Computed values

WC run on Ru₂LaKO₆ (#123) (remark: doubtful) finished: net magnetization = 0.06 μB per atom
LDA run on ZrHfCl₄F₄ (#3) (remark: doubtful) finished: conduction-band effective mass = 2.55 m₀